Calculated properties

dissociation of adsorbed SiH₃N(CH₃)₂ into adsorbed SiH₂N(CH₃)₂ and H on the Cl-covered, Si-terminated NiSi₂(111) surface (8.7 Cl nm⁻²), lateral cell area: 1.15 nm² by harmonic transition-state theory on RPBE//rev-vdW-DF2 (remark: the surface itself rearranges; the layer rearranges into a higher form than its reference, and a lower one may exist; may be too fast, as any rise to the separated fragments isn't counted) -> log₁₀ of the reaction probability per gas-surface collision at 300 °C, without blocking by the layer -26.8
gaseous BMe(NMe2), name: (dimethylamido)(methyl)boron by binary-encounter-Bethe (BEB) theory on G0W0 levels//ωB97X-D3(BJ) (remark: not checked against measurements) -> electron energy at the ionization cross section maximum 72 eV
homogeneous gas-phase protolytic reaction between SiH₃N(CH₃)₂ and (CH₃)₂NNH₂ producing SiH₃NHN(CH₃)₂ and HN(CH₃)₂ by transition-state theory with Eckart tunneling on CCSD(T)//ωB97X-D3(BJ) (remark: the same calculation in ωB97M-V missed its lab check on rates) -> log10 k_HPL at 100 °C (k in cm³/molecule/s) -28.9, log10 k_HPL at 200 °C (k in cm³/molecule/s) -26.3, log10 k_HPL at 300 °C (k in cm³/molecule/s) -24.5, log10 k_HPL at 400 °C (k in cm³/molecule/s) -23.2
H-covered InN(000-1), reaction H(g) + H* → H2(g) (abstraction by a radical) at a surface N atom, H on three top atoms in four, 1.30 nm² cell by transition-state theory on RPBE//r2SCAN+rVV10 (remark: r2SCAN+rVV10 missed its lab check on barriers; a lower path may exist) -> lg(r/s⁻¹) per free surface site, gas → TS, 1 Torr, 400 °C 4.2, lg(r/s⁻¹) per free surface site, gas → TS, 1 Torr, 550 °C 4.5, lg(r/s⁻¹) per free surface site, gas → TS, 1 Torr, 700 °C 4.6
the gas-phase protolysis Ru(Me-amd)2(CO)2 + H2O2 → Ru(Me-amd)(OOH)(CO)2 + HMe-amd, HMe-amd: N,N'-dimethylacetamidine, Me-amd: N,N'-dimethylacetamidinate by transition-state theory with Eckart tunneling on PW6B95-D3(BJ)//ωB97X-D3(BJ) (remark: the same calculation in ωB97M-V missed its lab check on rates) -> log10 k_HPL at 100 °C (k in cm³/molecule/s) -19.9, log10 k_HPL at 200 °C (k in cm³/molecule/s) -18.8, log10 k_HPL at 300 °C (k in cm³/molecule/s) -18.1, log10 k_HPL at 400 °C (k in cm³/molecule/s) -17.6
reactant complex of the gas-phase ligand exchange InF3 + Si(CH3)3(N(CH3)2) → In(N(CH3)2)F2 + SiF(CH3)3, 2S+1 = 1 by ωB97X-D3(BJ) -> Si–F separation for the bond created by the reaction 3.52 angstrom, silicon-fluorine bond order from Mayer analysis for the bond that the reaction forms 0.02
cubic La₂O₃ (Ia3̄), Br-on-O substitution (Br_{O}) by r2SCAN (remark: this charge state isn't settled) -> nearest-neighbour Br–La distance, charge state 0 2.78 angstrom, off-centre displacement of the Br atom at charge 0 0.62 angstrom
Eu-doped monoclinic HfO₂ (P21/c) with Eu on 18.8% of cation sites and charge-compensating vacancies on 4.69% of O sites, zero external stress, random alloy modelled by one Hf₂₆Eu₆O₆₁ SQS by r2SCAN (remark: not checked against measurements) -> ⟨ε_∞⟩ 4.41
amorphous La2Si2O7, reaction Si-O + H2 → Si-H + H-O of one molecule with one Si-O bond, at one 1.61 Å bond picked as typical, with the attacked Si bonded to 4 O, and the leaving O to 1 Si and 2 La at angles of 100° and 143° to the bond by transition-state theory on r2SCAN+rVV10 (remark: not checked against measurements; a learned potential made the glass; may be several orders of magnitude too high; the search is unsure in glasses with a metal; the attacked bond doesn't fully break; no tunnelling or back reaction) -> log10 of the number of reactions per bond per second at 25 °C when equilibrated with the gas at 1 bar -35.7
Mg at the coincidence interface of Ru(0001) with Ti-terminated TiN(111), one solute atom per 1.01 nm², matched at 16:13 surface cells, rotated by 13.9°, TiN strained by 0.3% and 0.3% by RPBE (remark: not checked against measurements; an idealized interface, with no sites tried inside the TiN) -> segregation energy at the preferred site with respect to the substitutional position in bulk Ru (negative = exothermic) -0.30 eV
Al2SbAs (P-4m2), La on Al's site, an ordered alloy by HSE06 (remark: this charge state isn't settled) -> nearest-neighbour La–As distance, charge state +1 2.83 angstrom, off-centre displacement of the La atom at charge +1 1.10 angstrom, nearest-neighbour La–As distance, charge state 0 2.84 angstrom, off-centre displacement of the La atom at charge 0 0.91 angstrom
amorphous indium gallium zinc oxide with an atomic ratio of In:Ga:Zn = 1:1:2, O atom (bonded to 2 Ga and 1 Zn; 3.35 Å from the defect) at an O vacancy (charge +2; the missing O was bonded to 2 Ga and 1 Zn; nearest metals Zn at 2.6 Å, Ga at 2.9 Å, Ga at 3.0 Å, Zn at 3.1 Å and Zn at 3.2 Å) by LAK on r2SCAN geometries (remark: such values missed their lab check; a learned potential made the glass; includes a lasting rearrangement of the glass) -> NQCC C_Q for ¹⁷O 5.23 MHz
baddeleyite-type HfO₂, vacancy-vacancy pair (Vac_{O}–Vac_{O}), O sites with 4 Hf ligands, mean bond length 2.20 Å, and 4 Hf ligands, mean bond length 2.20 Å, net spin moment 0 μB when the charge is -2 and 1 μB when it is -3 by HISS (remark: the spin is unsure; a lower electronic state was found; such barriers missed their lab check, and real ones can be far lower) -> classical electron capture barrier at charge -2 from the configuration coordinate diagram 0.06 eV, E_b (Marcus), electron capture, q = -2 0.06 eV
F-terminated α-Al₂O₃(0001) (10.2 F/nm²), reaction Al(dmae)* + 2 F* → Al vacancy + AlF2(dmae)(g) (dmae = 2-dimethylaminoethoxide) at a top Al atom (originally bonded to 3 F and 3 O), 1.37 nm² supercell with the surface rebuilt by ωB97M-V//r2SCAN+rVV10 (remark: not checked against measurements; the surface has many rebuilt forms, and lower ones may exist) -> desorption energy of the volatile etch product 6.12 eV
amorphous indium-zinc oxide (2:1 In:Zn), O atom (bonded to 3 In and 1 Zn; 3.54 Å from the defect) at an O vacancy (charge +2; the missing O was bonded to 3 In; nearest metals In at 2.0 Å, In at 2.0 Å, In at 2.2 Å, In at 3.4 Å and In at 3.4 Å) by r2SCAN (remark: such values missed their lab check; a learned potential made the glass) -> NQCC C_Q for ¹⁷O -3.11 MHz, quadrupolar asymmetry parameter η_Q 0.53
cubic Y₂O₃ (Ia3̄), Al-Ge pair (Al_{Y}–Ge_{Y}), most stable configuration of each charge state by r2SCAN (remark: not checked against measurements) -> lowest principal value of the elastic dipole tensor for q = -1, E_F = E_VBM (positive = expansive) -10.4 eV, middle of the three eigenvalues of the elastic dipole P, charge state q = -1, Fermi level pinned at the VBM, P > 0 for expansion -6.8 eV, maximum eigenvalue of the elastic dipole tensor P_ij for q = -1 and E_F = E_VBM (positive = expansive) -4.2 eV
GaN, Be-In pair (Be_{Ga}–In_{Ga}), charge -1, atom: N with 1 Be at 1.78 Å, 2 Ga at 1.92 to 1.93 Å and 1 In at 2.09 Å, 1.8 Å from the defect by PBEsol ΔSCF on r2SCAN geometries (remark: such values missed their lab check) -> N 1s binding energy shift with respect to the pristine bulk -0.93 eV
amorphous Ga2O3, Ga atom (bonded to 4 O; 3.66 Å from the defect) at an O vacancy (charge +2; the missing O was bonded to 3 Ga; nearest metals Ga at 2.2 Å, Ga at 2.5 Å, Ga at 2.5 Å, Ga at 3.0 Å and Ga at 3.6 Å) by r2SCAN (remark: not checked against measurements; a learned potential made the glass; without the cell's charged background, about 0.2 eV higher per unit of positive charge; with the core hole its sign may differ) -> initial-state Ga 1s core-level shift (CLS) from the mean Ga binding energy in the defect-free film 0.27 eV, initial-state ΔBE(Ga 1s) vs. the same atom without the defect -0.04 eV
InGaZnO₄ (P2/m), Hf-F pair (Hf_{In}–Fᵢ), with an ordered cation distribution, In sublattice site surrounded by 6 O at 2.19 Å on average, net spin moment 0 μB when the charge is +2 and 1 μB when it is +1 by HSE06 (remark: the same atoms are lower as another defect; from an extrapolated curve; such barriers missed their lab check, and real ones can be far lower) -> classical electron capture barrier at charge +2 from the configuration coordinate diagram 0.09 eV, E_b (Marcus), electron capture, q = +2 0.00 eV, E_b (Marcus), hole capture, q = +1 0.64 eV
reaction AlH(CH3)2* → Al(CH3)2* + H* on Al-terminated γ-TiAl(110) precovered with 8.8 Cl per nm², lateral cell area: 1.37 nm² by rev-vdW-DF2 (remark: the layer has a lower arrangement that the search missed; the surface itself rearranges; counts from the reactant's rearranged layer; the top may be too high, as its layer is in a higher form than the reactant's; the search may have missed a lower arrangement of the layer; may include a further rebuilding of the surface; the layer is metastable) -> Al-H separation at the saddle point for the dissociating bond 2.20 angstrom, transition-state imaginary-mode wavenumber with immobile slab atoms, sign dropped 40 cm⁻¹, q_Bader(ads) at the TS 0.16 e, change in forward activation energy on including zero-point energy -0.03 eV
Ru2Al3 (I4/mmm), K migration by the vacancy mechanism, on Ru's site, paired with a vacancy of Ru by r2SCAN -> net Bader charge of the K atom in the transition state 0.46 e, m_K at the TS 0 μB, saddle-point relaxation volume 20.6 Å^3, minimum K-Al distance at the transition state 2.63 angstrom, minimum K-Ru distance at the transition state 2.76 angstrom
clean (100)-oriented TiN surface, Ta atom (in Cl4Ta; bonded to 4 Cl, and to N of the surface) of the adsorbed product of the step TaCl5 → TaCl4* + Cl*, coverage 0.86 × 10¹⁴ cm⁻² by r2SCAN ΔSCF on r2SCAN+rVV10 geometries (remark: its lab check passed, but had no case like this; its calibration, in a metal, may not carry over; the product may have lower forms; less sure for a transition metal in a compound) -> Ta 4f7/2 BE (vs. E_F, one-point calibration to experiment) 23.90 eV
Ca-doped tetragonal (P42/nmc) Hf₀.₇₅Zr₀.₂₅O₂ with Ca on 6.25% of cation sites and compensating vacancies on 3.12% of O sites, zero external stress, random alloy modelled by one Hf₂₃Zr₇Ca₂O₆₂ SQS by HSE06 on r2SCAN+rVV10 geometries (remark: the same calculation in r2SCAN+rVV10 missed its lab check; the tetragonal cell is distorted, and is tetragonal only on average) -> total energy difference with respect to the polar Pca2_1 polymorph -14.2 meV per formula unit
W₂C (P3̄1m), Fe diffusion by exchange with a vacancy, substitutional on the W site, paired with V_W by optB86b-vdW on r2SCAN geometries -> Fe magnetic moment in the lowest-energy configuration 1.56 μB
gas-phase dissociation WCl5(NHtBu)⁻ → WCl4(NHtBu)⁻ + Cl by ωB97M-V//ωB97X-D3(BJ) (remark: not checked against measurements; far from the other functionals) -> reaction energy for dissociation at 0 K 2.64 eV
outward diffusion of F at the Ni-terminated δ-Ni2Si(100) surface, axes b < a < c, 1.9 F atoms/nm², from its most stable site up to 2.15 Å deep to that on the surface by BEEF-vdW on rescaled rev-vdW-DF2 geometries (remark: not checked against measurements; the saddle leads to a state with a displaced host atom) -> effective barrier for the overall process, ZPE not included 0.33 eV
bare Ir(111), surface Ir atom (bonded to H and 9 Ir; level with the adsorbate-free surface's top heavy atom; one of 4 alike) beside the adsorbed product of the step SiH3* → SiH2* + H* (earlier: SiH4 dissociates at its bond to H), coverage 0.98 per nm² by r2SCAN on r2SCAN+rVV10 geometries (remark: one H had left the Si atom beforehand, which the equation doesn't show; the product may have lower forms) -> Bader charge on Ir in the ground state -0.03 e, q_Bader(Ir) with the core hole (hole charge included) -0.19 e
alpha-cristobalite SiO₂ (101) surface carrying 4.9 × 10¹⁴ NH₂/cm², band of the N-H stretch of weakly hydrogen-bonded NH2 bonded to Hf and Si (one mode per cell) at the reacting site after the step N-H* + HfCl4 → N-HfCl3* + HCl, A_cell = 1.6 nm² by r2SCAN+rVV10 (remark: such values missed their lab check in r2SCAN+rVV10; one of several forms of this termination; the product may have lower forms; rough for a hydrogen-bonded group) -> anharmonic frequency (Morse estimate) 3215 cm⁻¹
amorphous In-Ga oxide (In:Ga = 1:5), O atom (bonded to 3 Ga; 3.09 Å from the defect) at an O vacancy holding one H (charge -1; as H on metal; the missing O was bonded to 4 Ga; nearest metals Ga at 1.4 Å, Ga at 1.8 Å, Ga at 2.3 Å, Ga at 2.5 Å and Ga at 3.3 Å) by LAK on r2SCAN geometries (remark: such values missed their lab check; a learned potential made the glass; it may ionize in a larger cell; metals trap two of the electrons, and in HSE06 such forms are almost never as stable as charge +1) -> NQCC C_Q for ¹⁷O 4.25 MHz
Ge(001)-2x1:H, reaction BH3(g) + H* → BH2* + H2(g) (exchange with a surface group; the two bonds swap partners) at a surface Sn atom next to Ge, lateral cell area of 2.56 nm² by HSE06-D3(BJ)//r2SCAN+rVV10 (remark: not checked against measurements) -> precursor-state adsorption energy before reaction (negative = bound) -1.05 eV, reaction energy from separated reactants to separated products 0.01 eV, reaction energy ΔE, separated reactants → adsorbed products (before desorption) -0.01 eV, desorption energy of the gaseous product 0.02 eV
CH₃N(CH₃)CH₂CHCH₂ on a NiSi(010) surface terminated by both Ni and Si atoms (indexed with b < a < c) by optB88-vdW//rev-vdW-DF2 (remark: the same calculation in rev-vdW-DF2 missed its lab check) -> energy of adsorption (negative = exothermic) -2.85 eV, energy of formation from CH₄(g), NH₃(g) and H₂(g) 2.45 eV
fivefold site of GaF₃(011̄2), ligand transfer F* + HBr → Br* + HF, which hands Br to a top Ga atom (originally bonded to 5 F), A = 2.01 nm² per surface cell by transition-state theory on r2SCAN+rVV10 (remark: this method missed its lab check on barriers; a higher saddle may lie on the way; a lower path may exist; the products lie above the transition state; the saddle covers only a later part of the step) -> log10 of the pseudo-first-order rate constant in s⁻¹ per free site, from the gas at 1 Torr and 350 °C 4.5, log10 of the rate constant for crossing the barrier from the initial state, in s⁻¹, at 150 °C 2.7, log10 of the rate constant for crossing the barrier from the initial state, in s⁻¹, at 250 °C 4.8, log10 of the rate constant for crossing the barrier from the initial state, in s⁻¹, at 350 °C 6.2